Computed values

formula & space group & system & functional & principal ¹⁷O hyperfine value (smallest in size) [MHz] & principal ¹⁷O hyperfine value (middle in size) [MHz] & principal ¹⁷O hyperfine value (largest in size) [MHz] & core-polarization part of the isotropic ¹⁷O hyperfine coupling [MHz] \\
\hline
monoclinic HfO2 & P21/c, No. 14 & complex of Y replacing Hf and Mg replacing Hf (Y_Hf–Mg_Hf), charge 0, spin 1/2, about C1 symmetry, nucleus: O with 1 O at 1.32 Å, 1 Hf at 2.26 Å and 1 Y at 2.39 Å, 1.32 Å from the atom with the most spin & HSE06 & 30.8 & 33.6 & -189 & 60.5 \\
ordered Hf0.5Zr0.5O2 & Pc, No. 7 & complex of Ta replacing Hf and Ga replacing Hf (Ta_Hf–Ga_Hf), polar orthorhombic phase, Hf and Zr in alternate (001) planes, charge -1, spin 1/2, about C1 symmetry, nucleus: O with 1 Ga at 2.06 Å, 2 Zr at 2.16 to 2.29 Å and 1 Ta at 2.25 Å, 2.25 Å from the atom with the most spin & HSE06 & 3.05 & 4.60 & -7.83 & 1.86 \\